{"formula": "InGaZnO4:As (R3m, 11.1% substitution on the In site, [As] = 1.4×10²¹ cm⁻³)", "case": "Ga–Zn layer-segregated crystal, periodically repeated neutral dopant, fixed undoped r2SCAN cell, mirror-only (m) site", "xc": "r2SCAN meta-GGA", "remark": "not checked against measurements; the cell's shape limits the site symmetry; another form is close in energy, and other methods may prefer it", "mean nearest-neighbour distance of arsenic [Å]": 2.204, "minimum nearest-neighbor bond length d_min of As [Å]": 1.930, "largest first-shell As–neighbor separation [Å]": 2.515, "off-centre displacement of arsenic [Å]": 0.22, "average bond length of the replaced host atom before doping [Å]": 2.188}